First-principles data

InFeMn2 (space group #216) | DFT (PBEsol) (remark: not the ground state) | lowest q = 0 optical phonon frequency ν_opt (minus sign if imaginary) 169.7 cm-1
ZnBe3Te4 (space group #215) | HLE17 | theoretical VBM–CBM gap 2.74 eV